non-crystalline InGaZnO₄, Ga atom (bonded to 4 O; 3.70 Å from the defect) at interstitial H (charge -1; as H on metal; nearest metals In at 1.9 Å, In at 1.9 Å, Ga at 2.8 Å, Ga at 2.8 Å and Zn at 3.2 Å) / HSE06 on r²SCAN geometries (remark: such values missed their lab check; a learned potential made the glass; usually not the lowest form at this charge; includes a lasting rearrangement of the glass) / C_Q(⁷¹Ga): 10.7 MHz